First-principles data

monoclinic calcium fluorotitanate in C2/m, No. 12, (010) surface plane, slab thickness = 11.6 Å
functional: SCAN+rVV10
theoretical band gap: 4.44 eV

orthorhombic Rh$_{5}$Ge$_{2}$Si in Pbam, No. 55, (100) surface plane, slab thickness = 8.1 Å
functional: r²SCAN
theoretical band gap: 0.00 eV

monoclinic MoVS$_{2}$Se$_{2}$ in Cm, No. 8
functional: TM
theoretical band gap: 0.00 eV

orthorhombic AlGaZn$_{2}$Ca in Imm2, No. 44
functional: GGA-PBEsol
theoretical band gap: 0.00 eV

tetragonal MoNb in P4/nmm, No. 129, (100) surface plane, slab thickness = 4.5 Å
functional: HSEsol
theoretical band gap: 0.00 eV

tetragonal Ra$_{2}$TeH$_{2}$ in I4/mmm, No. 139
functional: HSE
theoretical band gap: 2.55 eV

trigonal Ga$_{2}$Co$_{2}$Ge in P$\bar{3}$m1, No. 164
functional: OFR2
theoretical band gap: 0.00 eV

orthorhombic Ca$_{2}$CdAsBi in Cmc2$_{1}$, No. 36, (010) surface plane, slab thickness = 8.1 Å
functional: HISS
theoretical band gap: 1.21 eV